First-principles data

Within PBEsol, tetragonal K3NiO2 (P42/mnm) (-1% isotropic strain within the (110) plane) is found to have a spin polarization ratio near the Fermi energy of -98.14 %, a largest local magnetic moment (spin contribution) of 0.754 Bohr magnetons, a total energy per atom referenced to zero strain of 1.095 meV per atom and an average in-plane normal stress (+ tensile, − compressive) of -0.751 GPa. cubic Mo3Fe (Pm-3n) (at the lattice parameters of V3Fe) was studied in PBEsol, where its spin polarization ratio near the Fermi energy equals 12.93 %, its Voigt–Reuss–Hill shear modulus equals 178.0 GPa, its E_VRH equals 476.4 GPa, its elastic stiffness constant C11 equals 868.9 GPa, its elastic stiffness constant C12 equals 303.1 GPa and its elastic stiffness constant C44 equals 129.3 GPa. ZrCuF6 (Fm-3m) (on the lattice of ZrAuF6) was studied in PBEsol, where its spin polarization ratio near the Fermi energy equals -100 % and its largest local magnetic moment (spin contribution) equals 0.758 Bohr magnetons. orthorhombic MnRhPd6 (Fmmm) (at the lattice parameters of MnRhNi6) was studied in PBEsol, where its spin polarization ratio near the Fermi energy equals 29.13 % and its largest local magnetic moment (spin contribution) equals 2.636 Bohr magnetons. Experiment gives Mn3Pt (cubic, Pm-3m) an ordered moment of 3 μB (for Mn, 77 K). cubic Mn3Pt (Pm-3n) (ferromagnetic alignment) was studied in PBEsol, where its spin polarization ratio near the Fermi energy equals 7.02 % and its largest local magnetic moment (spin contribution) equals 0.533 Bohr magnetons. tetragonal Sr2HfNiO6 (P4/mmm) (-2.25% isotropic strain within the (110) plane) was studied in PBEsol, where its spin polarization ratio near the Fermi energy equals -12.14 %, its largest local magnetic moment (spin contribution) equals 0.067 Bohr magnetons, its total energy per atom referenced to zero strain equals 13.28 meV per atom and its average in-plane normal stress (+ tensile, − compressive) equals -7.790 GPa. VAl4 (Im-3m) was studied in r2SCAN, where its spin polarization ratio near the Fermi energy equals -90.27 %, its Voigt–Reuss–Hill shear modulus equals 47.61 GPa, its E_VRH equals 119.0 GPa, its elastic stiffness constant C11 equals 132.5 GPa, its elastic stiffness constant C12 equals 52.58 GPa and its elastic stiffness constant C44 equals 53.52 GPa. Within TASK, tetragonal Cu2InO4 (I41/a) is found to have a spin polarization ratio near the Fermi energy of 74.96 % and a largest local magnetic moment (spin contribution) of 0.288 Bohr magnetons.